Calculated properties

Compound  Space group  System  Theory  Remark  Result  measured
Ga5AlP6  Pm  +1.5% biaxial strain in the (001) plane  PBEsol  -  longest P bond length in the first coordination shell 2.384 angstrom; out-of-plane strain normal to (001) -0.690 %  -
Cu6SeS5  #156  shear strain of +4.5% between the [0001] and [1-100] directions  PET-MAD-S 1.6 (machine-learned potential)  -  total energy per atom referenced to zero strain 1.148 meV atom⁻¹; σ_shear 0.517 GPa  -
intermetallic Be2CrCo  #225  -  PBEsol  -  density ρ 5.781 g/cm³; mean distance to the closest neighbouring atom 2.291 angstrom; a 5.292 angstrom; average distance from the Cr site to its 8 nearest neighbors 2.291 angstrom  -
ordered WS0.75Se1.25  #8  uniaxially strained by +3% along [010]  GFN1-xTB (tight binding)  -  V/N 18 Å³ per atom  -
beta-tin silicon  -  -  revTPSS  -  calculated band-gap energy 0.0 eV  Si (diamond structure, Fd-3m): band gap 1.1 eV (0 K)
AgNdO2  I41/amd  -  PBE  -  V/N 16 Å³ per atom  -
ordered Si2.5Ge0.5C2  #44  -  PBEsol  -  heat of formation 0.0 eV/atom  -
ordered PbSnS1.5Se0.5  #160  -  LDA  -  incompressibility 62 GPa  -
intermetallic Co2HfGa2  #139  -  PBEsol  -  V/N 14 Å³ per atom  -
wurtzite germanium carbide  #186  B4-type starting model  WC  doubtful: it includes the strain energy of another functional's geometry  heat of formation 0.4 eV/atom  -
Bi3Te2O  P-3m1  -  PBE+D4  -  calculated band-gap energy 0.0 eV  -
SiZr2GeO8  Pmm2  -  HSE06@PBE  -  calculated band-gap energy 3.2 eV  -
tantalum vanadium oxide Ta3VO10  #6  in the unit cell of Ta3NbO10  HSE06  -  calculated smallest direct gap 3.444 eV  -
WPN3  #38  (010) biaxial strain, ε = +1%  PBEsol  -  a 2.783 angstrom; b-axis lattice constant 5.299 angstrom; lattice constant c 9.146 angstrom; density ρ 6.324 g/cm³; mean distance to the closest neighbouring atom 1.715 angstrom; minimum first-shell coordination distance d_min of W 2.019 angstrom  -
ordered In0.5Ga0.5S  #160  -  r2SCAN+D3(BJ)  -  V/N 24 Å³ per atom  -
CaCsIBr2  #123  -  PBE  -  elastic stiffness constant C33 33.83 GPa; elastic stiffness constant C44 6.08 GPa; νH 0.273; aggregate compressional wave velocity VP 2.883 km/s; vt (polycrystal) 1.611 km/s; Debye temperature derived from elastic moduli 153.9 K  -
GeSc2Se4  -  2D sheet  r2SCAN+rVV10  -  a 3.809 angstrom; mean distance to the closest neighbouring atom 2.626 angstrom; out-of-plane distance between the outermost atoms 10.56 angstrom; minimum first-shell coordination distance d_min of Ge 2.585 angstrom; longest Ge bond length in the first coordination shell 2.585 angstrom  -
manganese antimonide  #194  -  LDA  -  D(E) averaged from about 0.2 eV below to about 0.2 eV above EF 1.016 states/eV per atom; ⟨vF⟩ 2.507 10⁵ m/s; spin polarisation near the Fermi level -40.24 %; largest on-site spin moment 2.563 μ_B  ordered moment 3.3 μB (NiAs type, powder, for Mn, 293 K, magnetic form factor extrapolated to zero scattering vector, neutron diffraction)
MgCdZn2S4  Amm2  +3.6% biaxial strain in the (010) plane, other dimensions held  r²SCAN  -  calculated smallest direct gap 2.121 eV  -
IrAs  P63/mmc  -  r²SCAN  -  calculated band-gap energy 0.0 eV  -
SnSb2Te4  #166  -  LDA  -  heat of formation -0.2 eV/atom  formation enthalpy -140.4 kJ/mol (298 K, EMF)
ordered W0.25Mo0.75O3  #6  uniaxial ε_[100] = +2%, ε⊥ = 0  HSE06  -  calculated smallest direct gap 3.924 eV  -
ordered Ga0.25Al0.75As  #38  +2.4% biaxial strain parallel to (100), zero out-of-plane strain  PET-MAD-S 1.6 (machine-learned potential)  -  total energy per atom referenced to zero strain 13.04 meV atom⁻¹; avg. in-plane stress (+ = tension) 3.626 GPa  -
ordered Cd0.75Hg0.25S0.5Se0.5  #25  -  PBE  -  a 4.304 angstrom; b-axis lattice constant 8.604 angstrom; lattice constant c 6.079 angstrom; density ρ 5.605 g/cm³; mean distance to the closest neighbouring atom 2.611 angstrom  -